{"compound": "Al2CO", "space_group": "P-4m2", "system": "(001)-plane biaxial strain: +3%", "method": "HSE06", "calculated minimum direct band gap [eV]": 2.711}